Computed values

r²SCAN+U gives Mg3Nb2O8 [C2/c] a static dielectric constant of 14.7.
r2SCAN gives NaAgGa2O4 [I-4] an a-axis lattice thermal conductivity at 300 K (r2SCAN, phonon BTE) of 3.49 W m⁻¹ K⁻¹, a BTE-calculated b-direction phonon thermal conductivity κph at 300 K in r2SCAN of 3.49 W m⁻¹ K⁻¹, a lattice thermal conductivity along the c axis at 300 K (BTE, r2SCAN) of 3.01 W m⁻¹ K⁻¹, a Λ50 at 300 K (phonon BTE, r2SCAN) of 26.3 nm, an average lattice thermal conductivity κL at 300 K without isotope scattering (Boltzmann transport equation, r2SCAN) of 3.34 W m⁻¹ K⁻¹ and a r2SCAN BTE 4ph share of heat-carrying phonon scattering at T = 300 K of 17.0 %.
r²SCAN+rVV10 gives Ta4N5 [I4/m] a width of the transparency window above the lowest plasmon of 0.00 eV, a hyperbolic bandwidth of 0.77 eV, a CIELAB chroma of 8, a lightness L* of 85, a redness (a*) of -3 and a CIELAB b* of 8.
r²SCAN+rVV10 gives DySb3S6 [P21/m] a volume per atom of 24.3 Å3/atom.